Computed values

Crystal & Space group & System & Functional & Remark & Result \\
\hline
NaLa$_{2}$Nb$_{6}$W$_{3}$Te$_{3}$O$_{36}$ & P-3m1 & - & DFT (PBEsol) & - & enthalpy of formation -2.2 eV per atom \\
Bi$_{2}$SnTe$_{5}$ & Pm & - & r2SCAN+rVV10 & - & enthalpy of formation -0.2 eV per atom \\
Li$_{2}$CrNbO$_{4}$ & P6$_{3}$/mmc & - & r2SCAN meta-GGA & - & net magnetic moment μ 0.0 Bohr magnetons per atom \\
Zn$_{2}$Mn$_{3}$O$_{8}$ & P4$_{3}$32 & - & r2SCAN+U & - & shear modulus 60 GPa; Young's modulus 161 GPa \\
Ti$_{2}$VO$_{6}$ & P2$_{1}$ & double counting: following, kelvin: 600 & PBEsol+DMFT at 600 K & - & minimum of the magnetic-ion character at the VBM and at the CBM (DMFT, 0 if gapless or if the gap is set by a wide band) 76 % \\
CsMg(BF$_{4}$)$_{3}$ & R-3c & - & r2SCAN meta-GGA & - & net magnetic moment μ 0.0 Bohr magnetons per atom \\
CsInO$_{2}$ & Pbca & - & r2SCAN meta-GGA & - & bulk modulus B$_{0}$ 48 GPa \\
ordered Sn$_{0.5}$Si$_{0.5}$O$_{2}$ & C2 & - & r2SCAN+rVV10 & - & mass per unit volume 4.68 g/cm3; signed distance to the hull of all other phases (positive above) 60 meV per atom; cohesive energy per atom 5.72 eV per atom \\
TaRhZn & Cmcm & - & r2SCAN meta-GGA & - & net magnetic moment μ 0.0 Bohr magnetons per atom \\
stannite Ag$_{2}$ZnSiS$_{4}$ & - & - & r2SCAN+rVV10 & - & shear modulus 21 GPa; Young's modulus 56 GPa \\
HfI$_{2}$Br & C2/m & - & r2SCAN meta-GGA & - & net magnetic moment μ 0.0 Bohr magnetons per atom \\
1T'''-MoS2 & P31m & - & r2SCAN+rVV10 & - & net magnetic moment μ 0.0 Bohr magnetons per atom \\
ScMoCrMn3 & P6_3mc, No. 186 & - & r2SCAN meta-GGA & - & bulk modulus B$_{0}$ 86 GPa \\
MgTi$_{3}$Mn$_{2}$Pd$_{2}$ & P4/mmm & - & r2SCAN+rVV10 & - & shear modulus 62 GPa; Young's modulus 163 GPa \\
Li$_{2}$FeF$_{4}$ & Pmmm & - & r2SCAN+U & - & net magnetic moment μ 0.0 Bohr magnetons per atom \\
(1 1 2)-oriented Ti$_{2}$BC surface & C2/m & - & r2SCAN meta-GGA & - & E$_{surf}$ 2.8 J m⁻² \\
Ba$_{2}$MgMoO$_{6}$ & Fm-3m & - & r2SCAN meta-GGA & - & clamped-ion permittivity ε$_{∞}$ computed with the r2SCAN functional 4.53 \\
FeNi5Ge2 & I41/amd & (103) surface & r2SCAN meta-GGA & - & E$_{surf}$ 1.7 J m⁻² \\
Mg3In4Te9 & C2 & - & r2SCAN+rVV10 & - & mass per unit volume 4.99 g/cm3; signed distance to the hull of all other phases (positive above) 13 meV per atom; cohesive energy per atom 3.06 eV per atom \\
FeRhAl$_{2}$ & P4/nmm & - & r2SCAN meta-GGA & - & theoretical electronic band gap 0.0 eV \\
(3 3 2)-oriented Mn$_{2}$Be surface & I4/mcm & - & r2SCAN meta-GGA & - & E$_{surf}$ 2.3 J m⁻² \\
ScB4 & P4/mbm & - & r2SCAN meta-GGA & - & cell volume per atom 9 A^3/atom \\
BaCrMoTe$_{4}$ & P1 & - & r2SCAN meta-GGA & the magnetic order is undecided & net magnetic moment μ 0.4 Bohr magnetons per atom \\
FePd6Sn & Fm-3m & - & r2SCAN meta-GGA & - & largest site-resolved magnetic moment 3.63 μB; magnetisation μ$_{0M}$ 0.00 T; absolute spin polarisation at the Fermi level 0.00 %; magnetic energy difference ΔE = E$_{other}$ − E$_{FM}$ (lowest-energy other order) -35 meV per magnetic atom \\